{"compound": "gaseous SbCl3(OMe2)", "system": "name: trichloro(dimethyl ether)antimony", "method": "ωB97X-D3(BJ)", "shortest Sb-Cl distance (center to ligand) [Å]": 2.335, "longest Sb-Cl distance (center to ligand) [Å]": 2.350, "Sb-O distance [Å]": 2.673, "smallest Cl-Sb-Cl angle [degrees]": 94, "largest Cl-Sb-Cl angle [degrees]": 98, "smallest Cl-Sb-O angle [degrees]": 80}
{"compound": "gaseous SbCl2(OiPr)⁺", "system": "doublet, cation of: dichloro(isopropoxo)antimony", "method": "ωB97X-D3(BJ)", "remark": "the ion is at best metastable", "shortest Sb-Cl distance (center to ligand) [Å]": 2.279, "longest Sb-Cl distance (center to ligand) [Å]": 2.289, "Sb-O distance [Å]": 2.120, "Cl-Sb-Cl angle [degrees]": 98, "smallest Cl-Sb-O angle [degrees]": 90, "largest Cl-Sb-O angle [degrees]": 94}